| Compound | Case | Method | Remark | Mean Born effective charge of La along a [e] | Mean Born effective charge of La along b [e] | Mean Born effective charge of La along c [e] | Mean Born effective charge of Ba along a [e] | Mean Born effective charge of Ba along b [e] | Mean Born effective charge of Ba along c [e] |
|---|---|---|---|---|---|---|---|---|---|
| (La, Ga) co-substituted perovskite BaTiO$_{3}$ (2 La on Ba sites and 2 Ga on Ti sites per 8 formula units) | SG Cm, 1 SQS, stress = 0, pseudocubic a ≤ b ≤ c | PBEsol on r²SCAN+rVV10 geometries | not checked against measurements | 4.38 | 4.19 | 4.19 | 2.80 | 2.86 | 2.86 |